{"formula": "ordered PbHf0.5Zr0.5O3", "sg": "P4/mmm", "xc": "PBE", "remark": "doubtful: the result may have an error that comes from the set-up or the analysis", "mean electron mass [electron masses]": 0.26}
{"formula": "In3P2Sb", "sg": "Imm2", "xc": "r2SCAN", "density [g/cm³]": 5.117, "mean distance to the nearest neighbour [Å]": 2.599, "lattice constant a [Å]": 4.321, "lattice constant b [Å]": 12.97, "lattice constant c [Å]": 6.115, "mean distance from the P site to its 4 nearest neighbours [Å]": 2.578}
{"formula": "Ta3SbO10", "sg": "Pm", "case": "+0.75% uniaxial strain along [010]", "xc": "PBE", "volume [Å³ per atom]": 14.2}
{"formula": "CdInGaTe4", "sg": "P222", "xc": "PBEsol", "lowest optical phonon at the zone centre (negative if imaginary) [cm⁻¹]": 40.84}